Calculated properties

Within r2SCAN-D4//PBE0-D3(BJ), the gas-phase reaction Zr(tBu)(OMe)3 → Zr(OMe)3 + tBu (remark: not checked against measurements) is found to have a ΔH$_{diss}$(298 K) of the bond of 224.2 kJ/mol.